Calculated properties

- monoclinic InSSe in P2₁/c, No. 14: G₀W₀@r2SCAN (with r2SCAN's spin-orbit coupling added) calculated E_g^dir (G0W0+SOC) 2.52 eV, calculated E_g,dir − E_g (G0W0+SOC) 0.30 eV
- monoclinic Ca₂O₈Ti₃ in C2/m, No. 12: r2SCAN for the defects, against the other code's G0W0 band edges p-type doping limit above the G0W0 VBM 2.03 eV, n-type dopability limit E_C − E_F (E_C from one-shot GW) -0.14 eV
- monoclinic LaLi₃Pd₂ in C2/m, No. 12, (20-1) face: DFT-r2SCAN WF 2.68 eV
- trigonal BaGeO₈P₂ in P-3, No. 147: r2SCAN+rVV10 bulk modulus 70 GPa
- monoclinic F₈Ge₃ in P2₁/c, No. 14: DD-RSH-CAM with spin-orbit coupling calculated excess of the smallest direct bandgap over the fundamental bandgap at the DD-RSH-CAM level 0.07 eV
- cubic OScZr₃ in Pm-3m, No. 221, Beᵢ: DFT-r2SCAN Be binding energy (one added atom) -1.35 eV, effective volume of one added beryllium atom 12.1 Å^3, change in total magnetization of the cell upon insertion of one Be atom 0.00 μB
- eta-N₃Ta₂, (101) face: DFT-r2SCAN (remark: on (101), next to N and Ta) r²SCAN barrier height ΔE‡ for dissociating adsorbed H₂ 0.39 eV, kinetic barrier to dissociative adsorption of H₂ gas with the r2SCAN meta-GGA 0.244 eV, r2SCAN dissociative adsorption energy of H₂ (adjacent fragments) -1.04 eV, transition-state (TS) energy for H₂ splitting at the r2SCAN level 0.24 eV
- monoclinic FeS₆Ta₂ in C2/m, No. 12: r2SCAN+rVV10 calculated density 5.56 g cm⁻³, energy relative to the most stable decomposition products 65 meV/atom, cohesive energy of the solid 5.38 eV atom⁻¹, density of states at the Fermi energy 0.38 per eV per atom
- cubic perovskite BaMoO₃ in Pm-3m, No. 221, (100) face: DFT-r2SCAN γ_surf 1.30 J m-2
- monoclinic Al₈B₁₆Bi₇MoO₄₈ in C2, No. 5, (111) face: DFT-r2SCAN (remark: perhaps lowered by a distortion) γ_surf 0.89 J m-2
- orthorhombic rubidium tetrafluoroaluminate (RbAlF₄) in Pmmn, No. 59: DFT-r2SCAN shear modulus G 35 GPa, Young's modulus 85 GPa
- tetragonal Ga₄Sb₂SeSn in I-42m, No. 121: r2SCAN+rVV10 lowest antisite pair formation energy 0.24 eV
- tetragonal CaPd₆Sc₅ in P4/mmm, No. 123: DFT-r2SCAN E_f -0.88 eV atom⁻¹
- hexagonal Hf₂Mn₁₂P₇ in P-6, No. 174: DFT-r2SCAN lowest antisite pair formation energy 0.96 eV
- tetragonal CoZn₃ in I4/mmm, No. 139, (112) face: DFT-r2SCAN WF 4.59 eV
- orthorhombic Pd₂Tc in Immm, No. 71: DFT-r2SCAN E_f 0.07 eV atom⁻¹
- tetragonal PbTe₃Tl₄ in I4/mcm, No. 140, (001) face: r2SCAN+rVV10 γ_surf 0.31 J m-2
- Sc2AlSi2 in P4/mbm, no spin: r2SCAN+rVV10 cell volume per atom 17.2 Å³ per atom
- Mg2SnSiP4 in I-4: r2SCAN+rVV10 crystal elongation from the Wulff construction 1.01, flatness of the equilibrium crystal shape 1, weighted surface energy of the Wulff shape 1.00 J m-2, formation energy of a 5 nm nanoparticle -0.276 eV atom⁻¹, sphericity of the equilibrium crystal shape 0.94
- trigonal CuRh₃Ti₂ in P-3m1, No. 164: DFT-r2SCAN E_f -0.72 eV atom⁻¹
- trigonal Mg₄Se₅Zn in P3m1, No. 156: an optimally tuned hybrid (PBE-based, with a spin-orbit correction) excess of the minimum direct energy gap over E_g as predicted by the optimally tuned hybrid 0.00 eV
- monoclinic Ni₂O₉V₄ in Cc, No. 9: r2SCAN+U E_f -2.14 eV atom⁻¹
- trigonal Al₃Ca₃O₁₄SbSi₂ in P321, No. 150, (10-10) face: DFT-r2SCAN ionization energy 6.70 eV
- orthorhombic Ir₂Na₂O₇ in Imma, No. 74: DFT-r2SCAN magnetic moment per atom 0.01 μ_B/atom
- monoclinic Ni₃O₈SnZn₂ in C2/m, No. 12, (100) face: DFT-r2SCAN WF 5.56 eV
- triclinic AgBa₁₅Sn₈Te₂₄ in P1, No. 1: HSEsol calculated density 5.41 g cm⁻³, energy relative to the most stable decomposition products 82 meV/atom
- Ca4Bi2O9 in P-3c1: DFT-HSE06 calculated band gap E_g 3.31 eV
- monoclinic LuO₄W in P2/c, No. 13: r2SCAN+U (on a learned potential's structures, which DFT didn't relax again where its forces were small, with any size correction from that potential's own relaxations) (remark: here with no correction for the supercell's size) diffusion barrier of oxygen vacancies along the easiest route 0.63 eV
- orthorhombic KS₆Sc₄ in Cmcm, No. 63: r2SCAN+rVV10 shear modulus G 39 GPa, Young's modulus 98 GPa
- tetragonal Ba₈CaO₄₈Sr₇Ti₁₆ in I4/mmm, No. 139, (110) face: DFT-r2SCAN γ_surf 1.17 J m-2
- orthorhombic Eu₂Si in Pnma, No. 62: HSEsol calculated direct gap E_g^dir 0.17 eV, calculated density 6.13 g cm⁻³, energy relative to the most stable decomposition products -32 meV/atom
- orthorhombic AlCu₄Y in Cmmm, No. 65: DFT-r2SCAN calculated density 6.80 g cm⁻³, energy relative to the most stable decomposition products -9 meV/atom, cohesive energy of the solid 4.21 eV atom⁻¹, density of states at the Fermi energy 0.46 per eV per atom